{"formula": "Cr6PAs5", "sg": "R32", "xc": "r2SCAN", "net moment [μB/atom]": 1.33}
{"formula": "RhMn", "sg": "P4/mmm", "xc": "WC", "remark": "not the ground state", "net moment [μB/atom]": 0.57}
{"formula": "Y3Ni13B2", "sg": "P6/mmm", "xc": "PBE", "net moment [μB/atom]": 0.06, "experimental value": "Y3Ni13B2 (phase not stated): saturation moment per atom 0.0139 μB (5 K, in 5 T, weak ferromagnetism)"}
{"formula": "CrSn2", "sg": "P6_422", "xc": "PW91", "remark": "not the ground state", "net moment [μB/atom]": 1.00}
{"formula": "Rb3Co2F9", "sg": "P6_3/mmc", "xc": "PBE+U", "net moment [μB/atom]": 0.57}
{"formula": "Sr2FeTaO6", "sg": "P4/mmm", "xc": "r2SCAN", "net moment [μB/atom]": 0.47}
{"formula": "CrZrCN", "sg": "P4/mmm", "xc": "revTPSS", "remark": "not the ground state", "net moment [μB/atom]": 0.67}
{"formula": "W3CrFe8", "sg": "P3m1", "xc": "r2SCAN", "net moment [μB/atom]": 1.74}